Task: estimate the one-shot HSE06 on r2SCAN+rVV10 orbitals and geometries result for a vacuum-separated ZrO₂ (011) slab containing 8 cation planes and constructed from the non-centrosymmetric orthorhombic structure (space group Pca2_1) (polar axis: c, adsorbates: none, face labels: as-cut polarization) (remark: not checked against measurements).
Answer: E_rel of the parent crystal (reference: bulk monoclinic P21/c) 62.4 meV per cation

Task: estimate the PBEsol (partly with r2SCAN force constants) + T-matrix and Boltzmann transport result for an Y dopant on a Zn site in ZnO (1E20 defects/cc, defect charge +1, free-carrier scattering off) (remark: the same calculation in r2SCAN missed its lab check on dopants that give free carriers; the defect's scattering is probably a little low).
Answer: mean phonon scattering rate at 1.5 THz due solely to defect-induced IFC changes 37 ns⁻¹, mean phonon scattering rate at 2 THz due solely to defect-induced IFC changes 49 ns⁻¹, mean phonon scattering rate at 3 THz due solely to defect-induced IFC changes 33 ns⁻¹ and mean phonon scattering rate at 4 THz due solely to defect-induced IFC changes 16 ns⁻¹

Task: estimate the DFT (PBEsol) result for the Al surface vacancy on CsCl-structured RhAl(110) with mixed Al–Rh termination (bulk-terminated surface) (remark: not checked against measurements).
Answer: effective energy of formation at 300 °C with respect to the bulk stoichiometric crystal 1.96 eV

Q: What does r2SCAN+rVV10 give for a shorted capacitor of polar (Pca21) Hf0.5Zr0.5O2 (001) between W(110) electrodes (8 cation planes thick, ordered alloy, bcc W strained to fit the film, single domain, polarization counted from cubic fluorite, with Si in place of all the outermost cations at its top interface, polarized away from the top interface) (remark: not checked against measurements)?
A: The mean out-of-plane polar cation–anion displacement δz in the bulk crystal is 0.29 Å.